With HSEsol, we obtain for Sn2Si3Ge5 (I-4m2) (under biaxial strain of +3% in the (100) plane, other dimensions fixed) (remark: doubtful: the step to a band edge, which was taken from another method's bands, may not hold here) a calculated minimum vertical band gap of 0.326 eV.
With revPBE, we obtain for CuInO2 (P6_3/mmc) (lattice fixed to that of CuScO2) a calculated minimum vertical band gap of 1.122 eV.